DFT results

formula & system & method & remark & Ru 3d5/2 core-level binding energy relative to EF (calibrated against one experimental peak) [eV] & Ru 3d5/2 relative binding energy (substrate line set to zero) [eV] & Ru 3d5/2 BE shift from the substrate line (initial-state part only) [eV] & Ru 3d5/2 final-state shift vs. the substrate line [eV] \\
\hline
adsorbate-free Ru(0001) & surface Ru atom (bonded to 9 Ru, and to C and Hf of the adsorbate; 0.1 Å above the adsorbate-free surface's top heavy atom) beside intact adsorbed HfCp2Cl2, surface coverage 0.99 nm⁻² & r2SCAN ΔSCF on r2SCAN+rVV10 geometries & its lab check passed, but had no case like this; partly dissociated, with a bond stretched by over 18% & 279.65 & -0.34 & -0.33 & -0.01 \\